the Ca-In compound CaIn [I4/mmm, #139] was studied in r2SCAN+rVV10, where its bulk modulus K equals 40 GPa.